Calculated properties

DFT-PBE gives MgZnO2 in P3m1 an energy difference ΔE with respect to the Cm arrangement having 56% dissimilar-atom pairs of 0.744 meV/atom.